Simulation summary

Within rev-vdW-DF2//r2SCAN+rVV10, the reaction Cu* + 2 Cl* + CH3SH(g) → Cu vacancy + CuCl(SCH3)(g) + HCl(g) at a top Cu atom (originally bonded to 4 Cl) on CuCl2(001) facet (cell area 1.67 nm²) (remark: r2SCAN+rVV10 missed its lab check on which materials etch; a lower magnetic state may exist; its electronic state is in doubt) is found to have a net reaction energy per atom removed of 2.52 eV. The B_{i} defect in SnZn2O4 [P4122] was studied in r²SCAN, where its QTAIM charge of the B atom with the defect in the +3 charge state equals 2.40 e. Mn diffusion via vacancies in Al3Nb [I4/mmm] (Al-site species + V_Al pair, chemical-potential range cut off by elemental precipitation or spontaneous vacancies, stability against other compounds not imposed) was studied in RPBE on r2SCAN geometries (remark: the same calculation in r2SCAN missed its lab check; diffusion in real samples may be far faster), where its diffusion activation energy at the equilibrium vacancy concentration under Nb-rich conditions equals 2.72 eV and its diffusion activation energy at the equilibrium vacancy concentration under Al-rich conditions equals 3.28 eV. Within HSE06 on r2SCAN geometries, an O atom (bonded to 2 In and 2 Ga; 2.70 Å from the defect) at interstitial H (charge -1; as H on metal; nearest metals Ga at 1.6 Å, Ga at 2.9 Å, In at 2.9 Å, In at 3.0 Å and Ga at 3.2 Å) in indium gallium oxide (amorphous, 3 In per 1 Ga) (remark: such values missed their lab check; a learned potential made the glass; usually not the lowest form at this charge) is found to have a C_Q (e²qQ/h) of ¹⁷O of -3.01 MHz. wurtzite GaN with 4.17% of the anions replaced by As (σ = 0, Ga48N46As2 supercell) was studied in GGA-PBEsol (remark: not checked against measurements), where its low-frequency dielectric constant for E ⊥ c, clamped cell equals 10.67 and its low-frequency dielectric constant for E ∥ c, clamped cell equals 12.20. A C atom (in CH3; bonded to 3 H, and to Ti of the surface) of the adsorbed product of the step GaMe3 → GaMe2* + Me* on bare TiN(100) surface (θ = 0.86 nm⁻²) was studied in r2SCAN ΔSCF on r2SCAN+rVV10 geometries (remark: its lab check passed, but had no case like this; the program warned about the relaxation's electronic state; the product may have lower forms), where its C 1s core-level binding energy relative to EF (calibrated against one experimental peak) equals 283.08 eV. Within r2SCAN molecular dynamics, the recoil ejection of H from the surface of clean Mo(110) surface after addition of 14.3 H/nm² (outward normal impulse on an outermost hydrogen atom bound to the surface via 3 molybdenum neighbors, recoil energy 3.303 eV, one trajectory in a 0.84 nm² simulation cell at 0 K) is found to have a local magnetic moment in the atomic spheres of the H at 2.2 fs of 0.00 μ_B, a local magnetic moment in the atomic spheres of the H at 4.77 fs of 0.00 μ_B, a local magnetic moment in the atomic spheres of the H at 8.28 fs of 0.00 μ_B, a local magnetic moment in the atomic spheres of the H at 12.55 fs of 0.32 μ_B and a local magnetic moment in the atomic spheres of the H at 21.03 fs of 0.36 μ_B. Within HSE06, the N_{i} defect in baddeleyite (ZrO2) (μ_tot(q = +2) = 1 μB, μ_tot(q = +1) = 0 μB) (remark: such values missed their lab check) is found to have a lattice relaxation energy in charge state +2, starting from the relaxed structure of charge state +1 of 1.76 eV, a Huang–Rhys factor for lattice relaxation after the charge-state change +1 → +2, evaluated in charge state +2 of 45, an effective vibrational energy ħΩ of the charge +2 state along the +2/+1 configuration coordinate of 35 meV, a lattice relaxation energy in charge state +1, starting from the relaxed structure of charge state +2 of 2.04 eV, a Huang–Rhys factor for lattice relaxation after the charge-state change +2 → +1, evaluated in charge state +1 of 33 and an effective vibrational energy ħΩ of the charge +1 state along the +2/+1 configuration coordinate of 59 meV.